Simulation summary

Q: What does hybrid DFT (HSE06) give for SrIrO₄ (C2/c)?
A: The computed band gap is 1.92 eV.

Q: What does DFT (r2SCAN) give for Zr₃Au₂Al (Fd-3m)?
A: The formation enthalpy is -0.52 eV atom⁻¹.

Q: What does Boltzmann equation in r2SCAN give for CuTaO₃ (C2/m)?
A: The r2SCAN BTE coherent share of κ_lat at 300 K is 10.00 %, the max-to-min anisotropy ratio of the phonon thermal conductivity at 300 K from r²SCAN BTE calculations is 2.73, the minimum principal component of κ_ph(300 K) from the BTE at the r²SCAN level is 1.84 W/(m K), the average phonon linewidth-to-frequency ratio at 300 K from the Boltzmann transport equation with r2SCAN is 3.11 % and the isotropic average of the lattice thermal conductivity at 300 K at the r2SCAN level is 3.13 W/(m K).

Q: What does AMSET without the carriers' screening of phonons (r2SCAN's bands fitted to HSE06's, with spin-orbit coupling) give for Ag₂ZnGeTe₄ (I-4) (temperature: 600, bands: hse06, carriers: holes, doping: 19)?
A: The relative contribution of polar optical phonons to hole scattering in the pure crystal at 600 K is 87 %, the polar optical phonon scattering rate of holes in the pure crystal at 600 K is 39.6 per ps and the Seebeck coefficient calculated with AMSET at 600 K and a hole concentration of 10¹⁹ cm⁻³ is 336 μV/K.

Task: estimate the r2SCAN+U with the gap of HSE06, with independent particles result for Ba₅Cr₅O₁₄ (P-3m1).
Answer: optical constant k of the film at 193 nm 0.78 and 193 nm refractive index (RI) of the film 2.55

Task: estimate the DFT (r2SCAN) result for V12Ge3Sb (Pmmm).
Answer: atomic volume 13.7 Å³ per atom

Task: estimate the AMSET without the carriers' screening of phonons (r2SCAN's bands fitted to HSE06's, with spin-orbit coupling) result for wurtzite CdS (temperature: 600, bands: hse06, carriers: electrons, doping: 19).
Answer: Seebeck coefficient calculated with AMSET at 600 K and an electron concentration of 10¹⁹ cm⁻³ -178 μV/K, AMSET-calculated power factor (PF) at 600 K, maximised over electron concentration 3.4 μW/(cm K²), AMSET-calculated best-axis power factor (PF) at 600 K, maximized over electron concentration 3.6 μW/(cm K²), ratio of the maximum n-type power factor along the best axis to the worst-axis power factor at the same carrier concentration (AMSET, 600 K) 1.1 and maximum n-type thermoelectric figure of merit at 600 K for an assumed κ_L 0.17

Task: estimate the hybrid DFT (HSE06) result for Ag₂CdSiSe₂S₂ (C2).
Answer: Δn at 248 nm (HSE06 bands) 0.182 and HSE06 refractive index at 248 nm 2.80